Computed values

| formula | symmetry | case | method | remark | result |
|---|---|---|---|---|---|
| InAuH₄ | Cmmm, orthorhombic | - | rev-vdW-DF2 | - | formation energy 0.34 eV/atom |
| BiInZnNi | P3m1, trigonal | (0001) in-plane biaxial strain of +1% | PET-MAD-S 1.6 (machine-learned potential) | - | E_strain 1.606 meV atom⁻¹; avg. in-plane stress (+ = tension) 1.241 GPa |
| Sc2Se3 | Pnma | - | PBE | doubtful: the gap is so narrow that the bands may be inverted | CBM effective mass 0.66 m₀ |
| cubic LaAlO3 | Pm-3m | -1% biaxial strain in the (001) plane | PBE | without LO-TO splitting | highest-frequency Γ mode without LO–TO splitting 681 cm⁻¹ |